* monoclinic Cs6AlAs3 (P21/m): r2SCAN+rVV10 shifted to the HSE06 gap refractive index at long wavelengths 2.61, electronic permittivity 6.80, refractive index at 589 nm 3.39, birefringence at long wavelengths 0.245, birefringence at 589 nm 0.806, onset of direct absorption at 1 per μm 1.81 eV
* CNS2F5 (P-1): r2SCAN+rVV10 shifted to the HSE06 gap refractive index at long wavelengths 1.68, electronic permittivity 2.81, refractive index at 589 nm 1.72, birefringence at long wavelengths 0.531, birefringence at 589 nm 0.606, onset of direct absorption at 1 per μm 4.52 eV
* rhombohedral AuSbSe2 (R-3m): r2SCAN+rVV10 shifted to the HSE06 gap refractive index at long wavelengths 3.48, electronic permittivity 12.1, refractive index at 589 nm 4.91, birefringence at long wavelengths 0.316, birefringence at 589 nm 0.311, onset of direct absorption at 1 per μm 1.84 eV
* LiGeSbF6 (P3): r2SCAN+rVV10 shifted to the HSE06 gap refractive index at long wavelengths 1.67, electronic permittivity 2.78, refractive index at 589 nm 1.69, birefringence at long wavelengths 0.072, birefringence at 589 nm 0.082, Abbe number 36
* BaFe3(PO4)3 (Imma): r2SCAN+U shifted to the HSE06 gap refractive index at long wavelengths 1.79, electronic permittivity 3.20, refractive index at 589 nm 1.86, birefringence at long wavelengths 0.048, birefringence at 589 nm 0.105, onset of direct absorption at 1 per μm 2.61 eV
* rhombohedral K4VBr6 (R-3c): r2SCAN+U+rVV10 shifted to the HSE06 gap refractive index at long wavelengths 1.71, electronic permittivity 2.92, refractive index at 589 nm 1.74, birefringence at long wavelengths 0.005, birefringence at 589 nm 0.006, Abbe number 36
* triclinic HgGa2TeS3 (P1): r2SCAN+rVV10 shifted to the HSE06 gap refractive index at long wavelengths 2.63, electronic permittivity 6.93, refractive index at 589 nm 2.92, birefringence at long wavelengths 0.106, birefringence at 589 nm 0.179, onset of direct absorption at 1 per μm 2.28 eV
* orthorhombic Cd2(C4O4)(OH)2 (Pbca): r2SCAN+rVV10 shifted to the HSE06 gap refractive index at long wavelengths 1.86, electronic permittivity 3.45, refractive index at 589 nm 1.91, birefringence at long wavelengths 0.240, birefringence at 589 nm 0.275, Abbe number 21
* LuSeCl (Pmmn): r2SCAN+rVV10 shifted to the HSE06 gap refractive index at long wavelengths 2.20, electronic permittivity 4.86, refractive index at 589 nm 2.31, birefringence at long wavelengths 0.241, birefringence at 589 nm 0.310, Abbe number 16
* monoclinic Fe2SbBr8 (C2/m): r2SCAN+U+rVV10 shifted to the HSE06 gap refractive index at long wavelengths 2.95, electronic permittivity 8.70, refractive index at 589 nm 2.10, birefringence at long wavelengths 1.741, birefringence at 589 nm 0.518, onset of direct absorption at 1 per μm 0.55 eV
* rhombohedral Ba4MgRe2O12 (R3m): r2SCAN shifted to the HSE06 gap refractive index at long wavelengths 2.18, electronic permittivity 4.74, refractive index at 589 nm 2.27, birefringence at long wavelengths 0.038, birefringence at 589 nm 0.041, Abbe number 16
* Cs2LiTlCl6 (Fm-3m): r2SCAN+rVV10 shifted to the HSE06 gap refractive index at long wavelengths 1.83, electronic permittivity 3.35, refractive index at 589 nm 1.89, Abbe number 17, onset of direct absorption at 1 per μm 3.17 eV, calculated onset above band gap 0.29 eV
* nickelboussingaultite ((NH4)2Ni(SO4)2·6H2O): r2SCAN+U+rVV10 shifted to the HSE06 gap refractive index at long wavelengths 1.53, electronic permittivity 2.33, refractive index at 589 nm 1.53, birefringence at long wavelengths 0.015, birefringence at 589 nm 0.016, Abbe number 81 [experimental value: refractive index 1.5007 (monoclinic, at 589 nm), size of the birefringence 0.0132 (monoclinic Tutton's salt, single crystal, at 589 nm)]
* monoclinic TiGeO4 (P21/c): r2SCAN shifted to the HSE06 gap refractive index at long wavelengths 2.21, electronic permittivity 4.90, refractive index at 589 nm 2.29, birefringence at long wavelengths 0.164, birefringence at 589 nm 0.174, Abbe number 22
* monoclinic RbSrMnBr5 (C2/c): r2SCAN+U+rVV10 shifted to the HSE06 gap refractive index at long wavelengths 1.69, electronic permittivity 2.85, refractive index at 589 nm 1.72, birefringence at long wavelengths 0.018, birefringence at 589 nm 0.020, Abbe number 34
* trigonal CsKSeO3 (P-3m1): r2SCAN shifted to the HSE06 gap refractive index at long wavelengths 1.68, electronic permittivity 2.82, refractive index at 589 nm 1.70, birefringence at long wavelengths 0.090, birefringence at 589 nm 0.097, Abbe number 43